Calculated properties

Formula  Symmetry  System  Method  Result  experiment
tetragonal InZnAgTe3  I-42d, No. 122  temperature: 300  Boltzmann equation in PBEsol  mean lattice thermal conductivity at 300 K by the Boltzmann equation in PBEsol 2.69 W/(m K); lattice thermal conductivity in its worst direction at 300 K by the Boltzmann equation in PBEsol 2.41 W/(m K); ratio of the best direction's lattice thermal conductivity to the worst's at 300 K by the Boltzmann equation in PBEsol 1.17; mean width of the phonons, as a share of their frequency, at 300 K by the Boltzmann equation in PBEsol 2.23 %; share of the lattice thermal conductivity that is tunnelling between modes at 300 K by the Boltzmann equation in PBEsol 6.21 %  -
cohenite (iron carbide)  -  -  DFT-r2SCAN  density 7.75 g/cm³; energy above competing phases 157 meV/atom; cohesive energy 5.25 eV/atom; states at Fermi level 0.59 per eV per atom  density 7694 kg/m³ (298 K)
orthorhombic Sr2OCN2  Ibam, No. 72  -  the Bethe-Salpeter equation for an X-ray absorption spectrum (on r²SCAN's bands)  cross-section at the first peak of the C K edge by the Bethe-Salpeter equation 12.5 Mb  -
rhombohedral MoNbS4  R3m, No. 160  -  rev-vdW-DF2  formation energy -1.03 eV/atom  -